Simulation summary

Q: What does r2SCAN give for HfBi [P6_3/mmc]?
A: The mean atomic volume is 26.0 A^3/atom.

Task: estimate the MVS result for Tl4CdHgSi2Se8 [P-42m] (with the lattice vectors of Tl4CdHgSi2Te8).
Answer: calculated bandgap energy 1.49 eV

Task: estimate the PBEsol+D3 result for Bi2O2S [Pnnm] (remark: doubtful).
Answer: mh* (harmonic average over directions) 0.719 m_0

Task: estimate the r2SCAN result for TaV2Ge2 [P4/mbm] (uniaxially strained by +1% along [100]).
Answer: c 3.286 Å, ρ 9.612 g/cm3, nearest-neighbor distance averaged over all atoms 2.534 Å, distance from tantalum to the closest atom in its first coordination shell 2.609 Å, largest Ta–ligand distance in the first coordination shell 2.632 Å and average strain perpendicular to the loading direction -0.489 %

Task: estimate the LDA result for Sc4SSeTe4 [Cm] (remark: doubtful).
Answer: conduction-band effective mass 0.55 m_0

Task: estimate the PBEsol result for Y5Sc3Bi6As2 [R-3m].
Answer: mean atomic volume 27.3 A^3/atom

Task: estimate the BLYP result for KLaSn2O6 [P4/mmm] (remark: doubtful: it includes the strain energy of another functional's geometry).
Answer: ΔEf -1.98 eV/atom

Task: estimate the HSE06+BSE result for PbAs2O6 [P-31m].
Answer: index of refraction n at a wavelength of 589 nm accounting for electron-hole attraction 2.126
In the lab, it shows a refractive index of 2.2 (at 589 nm).

Task: estimate the r2SCAN result for V7Ru [I4/mmm] (uniaxial ε_[001] = -4.5%, ε⊥ = 0).
Answer: calculated bandgap energy 0.00 eV

Task: estimate the HLE16 result for Cs2CdZnF6 [Fm-3m] (remark: doubtful).
Answer: mh* (harmonic average over directions) 1.557 m_0

Task: estimate the r2SCAN result for Ni2Cu7Sn3 [Imm2].
Answer: ΔEf 0.01 eV/atom

Q: What does r2SCAN give for BaNi2Ge2O8 [P-3]?
A: The magnetic moment per atom is 0.00 μB/atom.

Q: What does PBEsol give for Ag2PdO2 [Immm] (-2% biaxial strain in the (010) plane) (remark: without LO-TO splitting)?
A: The highest phonon wavenumber at q = 0 (without LO–TO splitting) is 490 cm^-1.

Task: estimate the EAM (force field) result for Au5Cu3 [I4mm] (external pressure of 2 GPa).
Answer: mean atomic volume 14.5 A^3/atom

Task: estimate the r2SCAN result for HoY2O4I [P4/mmm].
Answer: mean atomic volume 18.0 A^3/atom

Task: estimate the r2SCAN result for Ru3CuAl2 [P3m1].
Answer: elastic constant C33 408.5 GPa, elastic constant C44 64.29 GPa, Poisson's ratio (Voigt–Reuss–Hill average) 0.318, polycrystalline longitudinal sound velocity 6.149 km/s, transverse sound velocity vt of the polycrystalline aggregate 3.177 km/s and Debye temperature derived from elastic moduli 444.5 K

Q: What does MACE-MPA-0 (machine-learned potential) give for Sc4Mn2Fe2Si3Ge [Pm] (+3% (010) biaxial strain) (remark: doubtful: it relaxed to a cell whose proportions differ from the given one's by over 8%)?
A: The energy relative to the unstrained structure is 6.966 meV atom⁻¹ and the half-trace of the in-plane stress tensor (compression negative) is 2.212 GPa.

Q: What does CHGNet 0.3.0 (machine-learned potential) give for ZnTl3AsSe4 [P1] (-1% (001) biaxial strain) (remark: doubtful: it relaxed to a cell whose proportions differ from the given one's by over 8%)?
A: The mean atomic volume is 29.5 A^3/atom.

Task: estimate the r2SCAN result for MgFeIr [Imma] (collinear uudd ordering).
Answer: magnetic moment per atom 0.00 μB/atom

Task: estimate the MACE-MPA-0 (machine-learned potential) result for In4GaN5 [I4/m].
Answer: elastic constant C44 115.8 GPa, Poisson's ratio (Voigt–Reuss–Hill average) 0.268, polycrystalline longitudinal sound velocity 6.126 km/s, transverse sound velocity vt of the polycrystalline aggregate 3.449 km/s and Debye temperature derived from elastic moduli 494.3 K

Q: What does HSE06 give for CdHfO3 [R-3] (remark: doubtful)?
A: The mh* (harmonic average over directions) is 1.811 m_0.

Q: What does r2SCAN-L give for PtCu3 [Pm-3m] (uniaxially strained by -3% along [110])?
A: The calculated bandgap energy is 0.00 eV.
When unstrained PtCu3 (ordered L1_2, Pm-3m) is measured, the band gap is 0 eV (metallic, no gap).

Q: What does PET-OMat-S (machine-learned potential) give for MnFe4Al3 [P4/mmm]?
A: The lowest zone-centre optic mode frequency (negative when imaginary) is 125.5 cm^-1.

Q: What does PBEsol+DMFT give for Ta2TiSi3C6 [P3m1]?
A: The maximum dynamically screened moment of a d shell in the paramagnetic state is 0.074 μB, the largest instantaneous d-electron local moment is 1.464 μB and the quasiparticle mass renormalisation is 1.022.